S-doped Σ3 (111)[11̄0] coherent twin grain boundary of fcc Ir, 1.3 at/nm² of solute / r2SCAN meta-GGA (remark: this method missed its lab check) / segregation energy from its most stable site in bulk Ir (negative if bound) (most stable site): -0.21 eV